Calculated properties

LAK ΔSCF on r2SCAN geometries predicts that a Zn atom (neighbours O at 1.95, 1.96, 2.06, 2.12 and 2.31 Å; nearest metal Zn at 2.87 Å) in amorphous Ga-Zn mixed oxide with a molar Ga-to-Zn ratio of 1:5 (melt-quench model no. 2, without defects) (remark: not checked against measurements; a learned potential made the glass) has a ΔE_B(Zn 2p) with respect to the pristine-film Zn average of -0.03 eV.